PET-OMat-S (machine-learned potential) predicts that S2 Se1 Te3 Zn6 [P3m1] (remark: without LO-TO splitting) has a highest Γ-point phonon frequency of 303 cm⁻¹.
r2SCAN+SOC predicts that ZrAg4 [I4/m] has a volume of 18 A^3/atom.
rVV10 gives ZrTi2Se6 [P-3m1] (-3.6% uniaxial strain along [1-100], other dimensions held) (remark: without LO-TO splitting) a highest Γ-point phonon frequency of 289 cm⁻¹.
LAK gives As2 Mo1 [C2/m] (initial space group C2/m) (remark: doubtful: it includes the strain energy of another functional's geometry) a formation energy per atom of -0.2 eV/atom.
DFT-r2SCAN gives BaCa3Ge8 [R32] a crystal density of 4.694 g/cm3, a mean nearest-neighbour (NN) spacing of 2.712 Å, an a of 9.538 Å, a unit-cell parameter c of 11.29 Å and a mean bond length between the Ge site and its 3 nearest neighbours of 2.491 Å.
DFT-HSE06 gives Mo1 Rh2 [Cmcm] (remark: doubtful: it includes the strain energy of another functional's geometry) a formation energy per atom of -0.3 eV/atom.
DFT (LDA) gives C3 Nb2 Ta3 V1 [P3m1] (remark: doubtful) a density of states within about 0.2 eV of the Fermi energy of 0.370 states/eV per atom.
Experimentally, As1 Ga1 O4 (P3121) has a formation enthalpy of -240.6 kcal/mol (298 K). r2SCAN+D3(BJ) predicts that As1 Ga1 O4 [I41/amd] has a formation energy per atom of -1.5 eV/atom.
DFT-PBEsol predicts that ordered HgS0.25Te0.75 [Cm] has an incompressibility of 45 GPa.
HSE12 predicts that InAl4N3As2 [R3m] has a theoretical band gap of 0.0 eV.
DFT-HSE06 gives P4 Sc1 Y2 Zr1 [P2/m] a density of states within about 0.2 eV of the Fermi energy of 0.191 states/eV per atom.
DFT-PBEsol gives Co1 Ge3 La1 [I4mm] a density of states within about 0.2 eV of the Fermi energy of 0.377 states/eV per atom.
DFT-r2SCAN gives Au2 Ba1 Ga2 [I4/mmm] (uniaxial [001] strain of +2.25%, laterally clamped) a mean nearest-neighbour (NN) spacing of 2.825 Å, a distance from gallium to the closest atom in its first coordination shell of 2.636 Å and a maximum distance from Ga to its first-shell neighbors of 2.636 Å.
DFT-r2SCAN gives ordered In2.5Ga0.5N2As [P1] a formation energy per atom of -0.1 eV/atom.
DFT-HSE06 predicts that I6 K1 La1 Na2 [R3] (biaxially strained by +1.5% in the (0001) plane, cell otherwise fixed) has a theoretical min. direct gap of 4.638 eV.
B3LYP+SOC gives As3 Cd1 Ge1 In2 Sb1 [Cm] (remark: doubtful) a theoretical band gap of 0.4 eV.
rev-vdW-DF2 gives WTiSiGe3 [C2] a density of states within about 0.4 eV of the Fermi energy of 0.445 states/eV per atom.
DFT (LDA) gives B2 C1 S1 [I-42d] a formation energy per atom of -0.3 eV/atom.
DFT-HSE06 predicts that BeCuSn2As4 [I-42m] has a volume of 23 A^3/atom.
r2SCAN+SOC predicts that ScZr2N3 [P-3m1] has a formation energy per atom of -2.1 eV/atom.
SevenNet-l3i5 (machine-learned potential) gives La2 N1 Sn1 [R-3m] (remark: without LO-TO splitting) a highest Γ-point phonon frequency of 270 cm⁻¹.
r2SCAN+D3(BJ) gives Sn2SSeTe2 [P3m1] (-1% biaxial strain in the (0001) plane) a volume of 28 A^3/atom.
r2SCAN+D3(BJ) gives Cl1 F1 I1 Sc1 [R3m] (remark: without LO-TO splitting) a highest Γ-point phonon frequency of 350 cm⁻¹.
DFT-HSE06 predicts that Cd2 Hg1 Te6 Zn3 [P3m1] has a theoretical min. direct gap of 1.240 eV and a mh* (harmonic average over directions) of 0.257 m0.
DFT-PBEsol gives Al1 Na1 Te2 [I-42d] an electron effective mass of 0.20 m0.
DFT-HSE06 predicts that As4 Mo2 Ta1 W1 [Pmm2] has a theoretical band gap of 0.0 eV.
DFT-r2SCAN predicts that Co2 Pd1 Pt1 [P4/mmm] has a volume of 13 A^3/atom.
SevenNet-0 (machine-learned potential) gives Ca3As2P [P-62m] (-0.75% uniaxial strain along [0001]) a lowest Γ-point phonon frequency excluding acoustic modes (imaginary reported as negative) of 71.67 cm⁻¹.
DFT-PBEsol predicts that Ca1 La3 Mg2 [P4/mmm] has a volume of 32 A^3/atom.
rev-vdW-DF2 predicts that Nb1 Ru1 Ta2 [P4/mmm] (under biaxial strain of -2.25% in the (100) plane) has a density of states within about 0.2 eV of the Fermi energy of 0.523 states/eV per atom, an avg. Fermi velocity vF of 5.471 10⁵ m/s, an energy relative to the unstrained structure of 18.86 meV atom⁻¹ and a mean biaxial stress (tension positive) of -8.442 GPa.
DFT (LDA) gives chalcopyrite MgSiP2 [I-42d] a formation energy per atom of -0.4 eV/atom.
DFT-HSE06 predicts that Al3 B1 N1 P3 [Pmm2] has a formation energy per atom of -0.5 eV/atom.